First-principles data

ωB97M-V//r2SCAN+rVV10 predicts that the reaction HfCl4 → HfCl3* + Cl* at a full inhibitor layer of dichlorodimethylsilane (bound by SiMe2Cl2 + H* → SiC2H6Cl* + HCl; 3.3 per nm²), less one molecule per cell, on amorphous HfO2 with 6.7 OH per 100 Å² of surface (1.19 nm² of surface per supercell) (remark: not checked against measurements; one patch of a glass that a learned potential made) has an E(adsorbed products) − E(separated reactants) of -1.33 eV.